Calculations on an O atom (neighbours Zn at 1.97 Å (which has 4 O), Zn at 2.04 Å (3 O), Zn at 2.07 Å (4 O), In at 2.13 Å (5 O); 2.78 Å from the defect) at an O vacancy (charge 0; the missing O was bonded to 1 Ga and 2 Zn; nearest metals Zn at 1.6 Å, Ga at 1.7 Å, Zn at 1.8 Å, Zn at 2.7 Å and Zn at 3.3 Å) in InGaZnO<sub>4</sub> with an amorphous structure with r²SCAN with a full core hole (remark: such values missed their lab check; a learned potential made the glass) yield a shift of the onset of the O K-edge absorption (relative to the same atom without the defect) of 0.06 eV and a shift of the centroid of the O K-edge absorption (relative to the same atom without the defect) of -0.07 eV.